1. HoCuAs2 (space group P4/nmm), (100) surface, 3.9 Å film: PBEsol WF 4.50 eV
2. C4 Mo2 Ti1 Zr1 (010) surface (space group C2/m), 7.7 Å film: r2SCAN WF 3.71 eV
3. Mg4ZnIn5 (space group P-1), (001) surface, 13.5 Å film: r2SCAN WF 3.91 eV
4. Nb5Ir4Pd (space group P4/mmm), (110) surface, 6.0 Å film: r2SCAN WF 4.28 eV
5. Co3 Si1 (101) surface (space group I4/mcm), 4.0 Å film: PBEsol+SOC WF 4.97 eV
6. Ge2 Nb1 Ta2 (100) surface (space group P4/mbm), 10.2 Å film: PBEsol WF 4.50 eV
7. Ag1 Au1 Sc1, (110)-oriented film, about 7 Å thick, with Cd for the outermost Ag: r2SCAN WF 4.28 eV
8. Mo1 Se1 Te3 Ti1 (space group C2/m), 2D sheet, 2 layers: r2SCAN WF 5.39 eV
9. S6 Sn1 Ta1 Ti1 (space group Cm), 2D sheet, 2 layers: rev-vdW-DF2 WF 5.82 eV
10. Mn2Fe5 (space group P-1), (100) surface, 8.7 Å film: PBEsol WF 4.34 eV
11. Co1 Sc1 Zr2, (100)-oriented film, about 9 Å thick (on the ordered crystal's own axes), with Fe for the outermost Co: r2SCAN (remark: doubtful) WF 3.36 eV
12. SrPt2GaGe (space group P4/nmm), (100) surface, 4.3 Å film: TM WF 3.15 eV